Computed values

crystal; space group; theory; remark; result
SrCaSbI; Pmmm; PET-OMAD-S (machine-learned potential); -; "G_Hill 18.43 GPa; VRH Young's modulus 46.46 GPa; Poisson's ratio (Voigt–Reuss–Hill average) 0.261; longitudinal sound velocity v_l (polycrystalline) 3.546 km/s; transverse elastic wave velocity in the polycrystal 2.018 km/s; Θ_D (elastic) 205.1 K"
SnO; Fm-3m; optB88-vdW; -; "G_Hill 29.27 GPa; VRH Young's modulus 79.10 GPa; energy relative to the P4/nmm phase 423.9 meV atom⁻¹"
InGaAlN3; P3m1; MACE-MPA-0 (machine-learned potential); -; "G_Hill 80.68 GPa; VRH Young's modulus 206.4 GPa; C11 292.0 GPa; C12 98.40 GPa; C13 74.34 GPa; C33 324.6 GPa"
EuGeSb2; P3m1; SevenNet-l3i5 (machine-learned potential); doubtful: it relaxed to a cell whose proportions differ from the given one's by over 8%; "G_Hill 4.45 GPa; VRH Young's modulus 12.47 GPa; C11 23.22 GPa; C12 13.40 GPa; C13 23.45 GPa; C33 59.37 GPa"
half-Heusler LiZnAs; -; rSCAN; -; "G_Hill 46.77 GPa; VRH Young's modulus 111.7 GPa; C11 115.1 GPa; C12 33.75 GPa; C44 51.32 GPa"
LaSi2TaO8; I-4m2; DFT-PBEsol; -; "G_Hill 71.48 GPa; VRH Young's modulus 191.0 GPa; C11 356.3 GPa; C12 52.24 GPa; C13 128.3 GPa"
SiGe; P-3m1; GFN1-xTB (tight binding); -; "G_Hill 37.69 GPa; VRH Young's modulus 97.42 GPa; C11 136.2 GPa; C12 56.50 GPa; C13 41.42 GPa; C33 152.8 GPa"
LuScTa2O8; P2; SevenNet-0 (machine-learned potential); -; "G_Hill 60.47 GPa; VRH Young's modulus 160.6 GPa; Poisson's ratio (Voigt–Reuss–Hill average) 0.328; longitudinal sound velocity v_l (polycrystalline) 5.443 km/s; transverse elastic wave velocity in the polycrystal 2.757 km/s; Θ_D (elastic) 398.1 K"